First-principles data

With DFT-PBEsol, we obtain for Al₇Te₁₀ (space group R32) (ε_biax = -1% in the (10-10) plane) (remark: doubtful: the k-points may have missed a band edge, or a crossing of bands) an effective mass of electrons of 0.70 m_e.
With DFT-PBE, we obtain for LuCs₃Cl₃Br₃ (space group R3m) (pressurized to 1 GPa) an effective mass of electrons of 0.40 m_e.
Calculations on α-CsSO₂F (space group Pnma) (ε_biax = -1% in the (001) plane) with DFT-PBEsol (remark: doubtful) yield an effective mass of electrons of 3.49 m_e.
Calculations on Al₈P₃As₅ (space group Pm) (-3.6% uniaxial strain parallel to [001]) with MS2 yield an effective mass of electrons of 0.32 m_e.